InGa4As2P3 (P1, triclinic) | PBEsol | mean distance from P to its 4 nearest neighbours 2.405 Å
In5Al3P2Sb6 (Pm, monoclinic) | PBEsol | mean distance from P to its 4 nearest neighbours 2.518 Å
In2Al2AsP2Sb (Pm) | PBEsol | mean distance from P to its 4 nearest neighbours 2.504 Å | mean distance from As to its 4 nearest neighbours 2.552 Å
InGa5P3Sb3 (Cm, monoclinic) | PBE | mean distance from P to its 4 nearest neighbours 2.492 Å
Al6As5P (Cm, monoclinic) | PBEsol | mean distance from P to its 4 nearest neighbours 2.386 Å | mean distance from As to its 4 nearest neighbours 2.456 Å
InAlP2 (Cm, monoclinic) | r2SCAN | mean distance from P to its 4 nearest neighbours 2.463 Å
Al2B2PN3 (Fmm2) | PBEsol | mean distance from P to its 4 nearest neighbours 2.060 Å
Li6AsPO8 (Pm) | PBEsol | mean distance from P to its 4 nearest neighbours 1.556 Å